{"formula": "Cs2InSb", "sg": "P21/m", "case": "under uniaxial strain of +0.5% in the [010] direction", "xc": "AM05", "hole effective mass (harmonic mean over directions) [m_e]": 0.968, "elastic strain energy [meV atom⁻¹]": 0.094, "uniaxial stress (tension positive) [GPa]": 0.122}
{"formula": "TaFe", "sg": "Pm-3m", "case": "collinear uudd ordering", "xc": "LDA", "net spin moment [μB per atom]": 0.00}
{"formula": "CeSF", "sg": "P63/mmc", "xc": "MS1", "N(E) within ~0.2 eV of EF [states/eV per atom]": 1.832, "spin polarisation near the Fermi level [%]": 100, "largest atomic spin magnetic moment [Bohr magnetons]": 0.901}
{"formula": "KCuPS4", "sg": "I-4", "xc": "PBEsol", "mean atomic volume [A^3/atom]": 24.6}